Computed values

amorphous indium aluminum zinc oxide with In:Al:Zn = 3:1:2 | TASK (remark: a learned potential made the glass; not checked against measurements) | mean effective mass of electrons: 0.295 mₑ
amorphous In2O3 | r²SCAN (remark: a learned potential made the glass; not checked against measurements) | mean effective mass of electrons: 0.190 mₑ
a-InZnO_x (In:Zn = 1:1) | r²SCAN (remark: a learned potential made the glass; not checked against measurements) | mean effective mass of electrons: 0.194 mₑ
amorphous In-Ga-Zn oxide (In:Ga:Zn = 1:1:4) | TASK (remark: a learned potential made the glass; not checked against measurements) | mean effective mass of electrons: 0.284 mₑ
amorphous indium gallium zinc oxide with In:Ga:Zn = 2:1:1 | TASK (remark: a learned potential made the glass; not checked against measurements) | mean effective mass of electrons: 0.277 mₑ
a-InZnO_x (In:Zn = 1:2) | r²SCAN (remark: a learned potential made the glass; not checked against measurements) | mean effective mass of electrons: 0.193 mₑ
amorphous In-Y oxide (In:Y = 5:1) | TASK (remark: a learned potential made the glass; not checked against measurements) | mean effective mass of electrons: 0.298 mₑ
a-InNbO_x (In:Nb = 5:1) | TASK (remark: a learned potential made the glass; not checked against measurements) | mean effective mass of electrons: 0.373 mₑ